DFT results

Ca$_2$Pd$_3$P$_3$ (Immm, #71) was studied in r²SCAN, where its resistivity–mean free path product along the worst axis equals 74.1 ×10⁻¹⁶ Ω m².
Within r²SCAN, La$_2$Co$_4$Ge$_3$P (P4mm, #99) is found to have a resistivity–mean free path product along the worst axis of 16.6 ×10⁻¹⁶ Ω m² and a degree of transport spin polarisation of 35 %.
Within r²SCAN, MoPt$_{12}$Al$_3$ (P4/mmm, #123) is found to have a resistivity–mean free path product along the worst axis of 33.9 ×10⁻¹⁶ Ω m² and a degree of transport spin polarisation of 13 %.
Within r²SCAN, MgHf$_5$Zn$_6$ (Immm, #71) is found to have a resistivity–mean free path product along the worst axis of 36.0 ×10⁻¹⁶ Ω m².
Within r²SCAN, NpIrAl$_4$Si$_2$ (P4/mmm, #123) is found to have a resistivity–mean free path product along the worst axis of 40.4 ×10⁻¹⁶ Ω m².
FeIrPt2 (Cmmm, No. 65) was studied in r²SCAN, where its resistivity–mean free path product along the worst axis equals 8.36 ×10⁻¹⁶ Ω m² and its degree of transport spin polarisation equals 24 %.
Within r²SCAN, VCr$_4$Al (P4/mmm, #123) is found to have a resistivity–mean free path product along the worst axis of 35.5 ×10⁻¹⁶ Ω m² and a degree of transport spin polarisation of -1 %.
LaNiRhSbAs (P4/nmm, #129) was studied in r²SCAN, where its resistivity–mean free path product along the worst axis equals 63.9 ×10⁻¹⁶ Ω m² and its degree of transport spin polarisation equals 27 %.
Mn$_3$FeSi$_4$ (R3, #146) was studied in r²SCAN, where its resistivity–mean free path product along the worst axis equals 36.6 ×10⁻¹⁶ Ω m² and its degree of transport spin polarisation equals -6 %.
Sc$_4$RuCu (P4/mmm, #123) was studied in r²SCAN, where its resistivity–mean free path product along the worst axis equals 24.0 ×10⁻¹⁶ Ω m².
Within r²SCAN, Nd$_2$Co$_{15}$Ga$_2$ (R$\bar{3}$m, #166) is found to have a resistivity–mean free path product along the worst axis of 19.0 ×10⁻¹⁶ Ω m² and a degree of transport spin polarisation of 58 %.
Within r²SCAN, Mg$_5$Au (P$\bar{6}$2m, #189) is found to have a resistivity–mean free path product along the worst axis of 17.8 ×10⁻¹⁶ Ω m².
Within r²SCAN, Nb$_3$Ru$_3$Ir$_2$ (Pmmm, #47) is found to have a resistivity–mean free path product along the worst axis of 16.4 ×10⁻¹⁶ Ω m².
Within r²SCAN, V$_3$MnFe$_2$ (P4/mmm, #123) is found to have a resistivity–mean free path product along the worst axis of 14.0 ×10⁻¹⁶ Ω m² and a degree of transport spin polarisation of 80 %.
Within r²SCAN, YRh2Ga (P4/mmm) is found to have a resistivity–mean free path product along the worst axis of 38.6 ×10⁻¹⁶ Ω m².
Within r²SCAN, MgPdCuAu (Pmmm) is found to have a resistivity–mean free path product along the worst axis of 22.0 ×10⁻¹⁶ Ω m².